Within r2SCAN meta-GGA, orthorhombic Co2CuSnGe in Pmma is found to have an average net Bader charge per Co atom of -0.18 e, an average net Bader charge per Cu atom of -0.02 e, an average net Bader charge per Sn atom of 0.40 e and an average net Bader charge per Ge atom of -0.01 e.

Within r2SCAN meta-GGA, tetragonal SrCaZn in I4mm is found to have an average net Bader charge per Sr atom of 1.06 e, an average net Bader charge per Ca atom of 0.97 e and an average net Bader charge per Zn atom of -2.03 e.